We ran r2SCAN+rVV10 on the (210) surface plane of RuSe₂ (Pa3̄, cubic) and found that its surface energy is 1.61 J/m2.
We ran DFT-PBEsol on the (111) surface plane of MoMnC (P2₁/c, monoclinic) and found that its surface energy is 2.76 J/m2.
When the (101) surface plane of CsSrI₃ (Pnma, orthorhombic) is calculated with DFT-r2SCAN, the surface energy is 0.11 J/m2.
When the (061) surface plane of ScNi₄P₂ (Cmmm, orthorhombic) (spin-unpolarized) is calculated with DFT-r2SCAN, the surface energy is 1.57 J/m2.
When the (001) surface plane of LiBO₂ (Cc, monoclinic) is calculated with DFT-r2SCAN, the surface energy is 0.99 J/m2.
When the (101) surface plane of FeNi₂Ge₃ (Pnma, orthorhombic) is calculated with DFT-PBEsol, the surface energy is 1.70 J/m2.
When the (112̄1) surface plane of Ti₃NbMn₆Al₂ (P3m1, trigonal) is calculated with DFT-r2SCAN, the surface energy is 2.13 J/m2.
When the (201̄) surface plane of MoMn₄C₂ (C2/c, monoclinic) is calculated with DFT-r2SCAN, the surface energy is 2.05 J/m2.
When the (201) surface plane of FeBi₃ (Pnma, orthorhombic) is calculated with r2SCAN+rVV10, the surface energy is 0.36 J/m2.
We ran DFT-r2SCAN on the (011) surface of HoRuB2 (Pnma) and found that its surface energy is 2.21 J/m2.
We ran r2SCAN+rVV10 on the (211) surface plane of CuMg₂AlTe₄ (I4̄2m, tetragonal) and found that its surface energy is 0.57 J/m2.
When the (211) surface plane of V₆InGa (Pm3̄, cubic) is calculated with DFT-r2SCAN, the surface energy is 2.06 J/m2.